Within ωB97M-V//ωB97X-D3(BJ), dissociative ionization of gaseous GaF$_{2}$Br into GaFBr + F⁺ + 2 e⁻ by electron impact (remark: not checked against measurements) is found to have a thermochemical onset at 0 K of 22.51 eV.
the gas-phase dissociative ionization e⁻ + MoOCl(OEt) → MoOCl + OEt⁺ (rearranged) + 2 e⁻ was studied in ωB97M-V//ωB97X-D3(BJ) (remark: not checked against measurements), where its thermochemical onset at 0 K equals 10.35 eV.
OsF(g) + e⁻ → Os⁻(g) + F(g) was studied in CCSD(T)//ωB97X-D3(BJ) (remark: not checked against measurements; includes a large, rough spin-orbit shift), where its thermochemical onset at 0 K equals 3.33 eV.
dissociative ionization of gaseous CH$_{2}$FCF$_{3}$ into CF$_{3}$CHF + H⁺ + 2 e⁻ by electron impact (parent molecule: 1,1,1,2-tetrafluoroethane) was studied in CCSD(T)//ωB97X-D3(BJ), where its thermochemical onset at 0 K equals 17.95 eV.